{"compound": "Ca2AgSbO6", "space_group": "P2_1/m", "method": "r²SCAN+rVV10", "G-modulus [GPa]": 56, "elastic modulus [GPa]": 147}
{"compound": "NdSc3Hf4O14", "space_group": "R-3m", "method": "r2SCAN", "G-modulus [GPa]": 95, "elastic modulus [GPa]": 243}